Simulation summary

| Formula | Case | Method | Remark | Result |
|---|---|---|---|---|
| amorphous InGaZnO4 (cooled at 3 K/ps) | Ga atom (bonded to 5 O; 3.95 Å from the defect) at an O vacancy (charge 0; the missing O was bonded to 1 In, 1 Ga and 2 Zn; nearest metals Zn at 1.7 Å, Ga at 1.8 Å, Zn at 2.3 Å, In at 2.4 Å and Zn at 2.9 Å) | LAK on r2SCAN geometries | such values missed their lab check; a learned potential made the glass | ⁷¹Ga quadrupolar coupling constant C_Q -13.5 MHz |
| amorphous InGaZnO_x (In/Ga/Zn molar ratio 2/2/1) | Ga atom (bonded to 4 O at 1.80 to 1.84 Å), sample 4, generated by quenching, no defect introduced | r2SCAN with semicore states | such values missed their lab check; a learned potential made the glass | ⁷¹Ga quadrupolar coupling constant C_Q 14.5 MHz |
| Ga2O3 (amorphous) | Ga atom (bonded to 5 O at 1.88 to 2.06 Å), sample 4, generated by quenching, no defect introduced | r2SCAN with semicore states | such values missed their lab check; a learned potential made the glass | ⁷¹Ga quadrupolar coupling constant C_Q 18.9 MHz |
| amorphous GaZnO_x (Ga/Zn = 2/1) | Ga atom (bonded to 4 O; 3.40 Å from the defect) (the lower in coupling of 2 such) at an O vacancy holding two H (charge 0; as two H on metals; the missing O was bonded to 3 Ga; nearest metals Ga at 1.9 Å, Ga at 2.0 Å, Ga at 2.4 Å, Ga at 3.3 Å and Ga at 3.4 Å) | r2SCAN | such values missed their lab check; a learned potential made the glass; the sign means little, as η is near 1 | ⁷¹Ga quadrupolar coupling constant C_Q 8.4 MHz; asymmetry parameter η of the electric field gradient tensor 0.94 |
| amorphous In-Ga oxide (In:Ga = 1:5) | Ga atom (bonded to 5 O at 1.89 to 2.10 Å), defect-free, quenched sample 1 | r2SCAN with semicore states | such values missed their lab check; a learned potential made the glass | ⁷¹Ga quadrupolar coupling constant C_Q 12.3 MHz |
| amorphous In-Ga-Zn oxide (In:Ga:Zn = 1:3:6) | Ga atom (bonded to 4 O; 3.82 Å from the defect) at interstitial H (charge +1; as a hydroxyl; nearest metals Zn at 2.4 Å, Zn at 2.5 Å, Zn at 2.5 Å, Zn at 2.6 Å and Ga at 2.8 Å) | LAK on r2SCAN geometries | such values missed their lab check; a learned potential made the glass | ⁷¹Ga quadrupolar coupling constant C_Q 13.5 MHz |
| amorphous In-Ga-Zn oxide (In:Ga:Zn = 1:3:2) | Ga atom (bonded to 4 O; 2.28 Å from the defect) at interstitial H (charge -1; as H on metal; nearest metals In at 1.7 Å, Zn at 1.9 Å, Ga at 2.3 Å, Ga at 2.9 Å and In at 3.3 Å) | r2SCAN | such values missed their lab check; a learned potential made the glass; usually not the lowest form at this charge | ⁷¹Ga quadrupolar coupling constant C_Q 21.5 MHz; asymmetry parameter η of the electric field gradient tensor 0.48 |
| amorphous InGaZnO_x (In/Ga/Zn molar ratio 5/1/3) | Ga atom (with a share of the trapped electrons; neighbours O at 1.93, 1.95, 2.05 and 2.12 Å; nearest metal Zn at 2.66 Å; 1.61 Å from the defect) at an O vacancy (charge 0; the missing O was bonded to 1 Ga and 2 Zn; nearest metals Ga at 1.6 Å, Zn at 1.7 Å, Zn at 1.7 Å, Zn at 3.0 Å and Zn at 3.2 Å) | HSE06 on r2SCAN geometries | such values missed their lab check; a learned potential made the glass | ⁷¹Ga quadrupolar coupling constant C_Q -13.3 MHz; asymmetry parameter η of the electric field gradient tensor 0.28 |